Simulation summary

HSE06 ΔSCF on r2SCAN+rVV10 geometries predicts that an F atom (bonded to Hf of the surface) of reacted ClF3 (split into ClF (with no bond to the surface) and 2 × F (on Hf)) on amorphous HfO$_2$ with a surface OH density of 6.7 nm⁻² (adsorbed at a surface density of 0.84 × 10¹⁴ per cm²) (remark: not checked against measurements; one small patch, and a learned potential made the glass; other products may be lower) has a F 1s chemical shift referenced to gas-phase ClF$_3$, mean of 3 F bonded to Cl of -5.03 eV.